According to r2SCAN, Co1 Ni1 Pt4 Ru2 (space group R$\bar{3}$m) has a total magnetic moment per atom of 0.64 μB/atom. According to r2SCAN, Al1 Mn1 Pt1 Sn1 (space group F$\bar{4}$3m) has a total magnetic moment per atom of 1.01 μB/atom. According to r2SCAN, Al1 Cr1 Cs1 O4 (space group Imm2) has a total magnetic moment per atom of 0.00 μB/atom. At the r²SCAN+D4 level, CsCl-type ErZn (uniaxial [110] strain of +1%) shows a total magnetic moment per atom of 1.44 μB/atom. According to LAK, Co1 Ti1 (space group Pm$\bar{3}$m) (remark: doubtful) has a total magnetic moment per atom of 0.46 μB/atom. According to PBE+U, La3V5SnO14 (space group C2) has a total magnetic moment per atom of 0.09 μB/atom. According to PBE, Co1 Cu1 (space group R$\bar{3}$m) (uniaxial [11$\bar{2}$0] strain of +1.5%) has a total magnetic moment per atom of 0.79 μB/atom. At the PW91 level, CdI2-type vanadium ditelluride shows a total magnetic moment per atom of 0.21 μB/atom.